When V_In–2H complex near the interface of a-HfO2 on a-In2O3 (at a depth of 0.8 Å in amorphous In2O3 from interface 1) is calculated with HISS (remark: one site in one model; includes a wider rearrangement of the stack; involves a charge at which the stack's own anions bond to each other; the same calculation in HSE06 missed its lab check), the transition level above valence band of amorphous In2O3 (+4/+3) is 1.39 eV, the transition level above valence band of amorphous In2O3 (+3/+1) is 1.61 eV and the transition level above valence band of amorphous In2O3 (+3/0) is 1.74 eV.